{"compound": "AuBa2Bi", "space_group": "Fm-3m", "method": "strained cells' levels (r²SCAN, without spin-orbit coupling)", "CBM deformation potential E_def [eV]": 2.9}
{"compound": "Ag2Ga2SeTe3", "space_group": "C2", "method": "strained cells' levels (r²SCAN, without spin-orbit coupling)", "CBM deformation potential E_def [eV]": 6.1}